DFT results

Q: What does r2SCAN give for NaAlSe2 (I4/mcm)?
A: The energy of formation is -1.21 eV/atom.

Q: What does r2SCAN+rVV10 give for Ra2GaSbS5 (Pnma, no. 62)?
A: The volume is 28.4 Å³/atom.